First-principles data

CoSeBr [C2/m], sheet, 1 layer | rVV10 | ionisation energy 5.58 eV
SrPo [Fm-3m], (001) surface, 10.1 Å film | DFT-LDA | ionisation energy 4.89 eV
GaMgAs(1 0 0) [C2], 11.1 Å film | HSE06 hybrid DFT | ionisation energy 4.52 eV
Zn3MgSe3Te(11-20) [R3m], 10.3 Å film | r2SCAN meta-GGA | ionisation energy 5.72 eV
Ga2Si2O7(0 1 0) [P2_1/c], 14.1 Å film | r2SCAN meta-GGA | ionisation energy 8.11 eV
LiGaPb2O6 [P-31m], (10-10) surface, 14.0 Å film | HSEsol | ionisation energy 7.44 eV
SnPbO3(1 0 0) [C2/m], 6.3 Å film | DFT (PBEsol) | ionisation energy 6.78 eV
CdMg5S6, (010) film, about 11 Å thick ({110} on the underlying cubic axes), with Se for the outermost S | r2SCAN meta-GGA | ionisation energy 4.88 eV
VSe2H [R3m], sheet, 1 layer | DFT-LDA | ionisation energy 6.03 eV
SnBa2Te3(11-20) [P-3m1], 9.5 Å film | HISS+SOC | ionisation energy 4.34 eV
MgSbSe2I(1 0 0) [C2/m], 6.6 Å film | HSEsol | ionisation energy 6.02 eV
InFrO2(1 1 0) [I-42d], 15.7 Å film | r2SCAN+rVV10 | ionisation energy 4.70 eV
orthorhombic NiYO3(0 0 1), 5.1 Å film | DFT (PBEsol) | ionisation energy 5.65 eV
CuSr2O2Br(11-20) [R-3m], 8.0 Å film | HSE06 hybrid DFT | ionisation energy 4.39 eV
CsLi2BiBr6 [R-3], (11-20) surface, 10.4 Å film | HISS | ionisation energy 7.71 eV
BeO(1 1 0) [F-43m], 8.1 Å film | r2SCAN meta-GGA | ionisation energy 7.53 eV